DFT results

Q: What does MACE-MPA-0 (machine-learned potential) give for Ca₂AuZn₃ (#166) (remark: without LO-TO splitting)?
A: The highest optical phonon frequency at Γ is 172 cm⁻¹.

Task: estimate the GGA-PBEsol result for Pb₃ZnS₄ (#38) (remark: without LO-TO splitting).
Answer: highest optical phonon frequency at Γ 281 cm⁻¹

Task: estimate the GGA-PBEsol result for Y₂ZrScP₂ (#71) (remark: without LO-TO splitting).
Answer: highest optical phonon frequency at Γ 277 cm⁻¹

Q: What does GGA-PBEsol give for TiSnO₄ (#119) (biaxial ε∥ = +1.5%, (001) plane) (remark: without LO-TO splitting)?
A: The highest optical phonon frequency at Γ is 726 cm⁻¹.

Task: estimate the HISS result for ordered PbSe₀.₅Te₀.₅ (#129) (under biaxial strain of +2.4% in the (001) plane, other dimensions fixed) (remark: without LO-TO splitting).
Answer: highest optical phonon frequency at Γ 130 cm⁻¹

Q: What does DFT-LDA give for TiRuRhSn (#216) (remark: without LO-TO splitting)?
A: The highest optical phonon frequency at Γ is 209 cm⁻¹.

Q: What does MACE-MPA-0 (machine-learned potential) give for TiNb2CN2 (I4/mmm) (remark: without LO-TO splitting)?
A: The highest optical phonon frequency at Γ is 611 cm⁻¹.

Q: What does HSE give for GaAl₂B₂N₅ (#44) (remark: without LO-TO splitting)?
A: The highest optical phonon frequency at Γ is 1019 cm⁻¹.

Q: What does PET-OMat-S (machine-learned potential) give for NbPd₂ (#71) (at p = 4 GPa) (remark: without LO-TO splitting)?
A: The highest optical phonon frequency at Γ is 194 cm⁻¹.

Task: estimate the r²SCAN+D3(BJ) result for antimony trifluoride (SbF₃) (#40) (at p = 0.5 GPa) (remark: without LO-TO splitting).
Answer: highest optical phonon frequency at Γ 575 cm⁻¹

Task: estimate the GGA-PBEsol result for Ga₅N₄Sb (#160) (remark: without LO-TO splitting).
Answer: highest optical phonon frequency at Γ 689 cm⁻¹

Task: estimate the GGA-PBEsol result for CsInS₂ (#119) (remark: without LO-TO splitting).
Answer: highest optical phonon frequency at Γ 285 cm⁻¹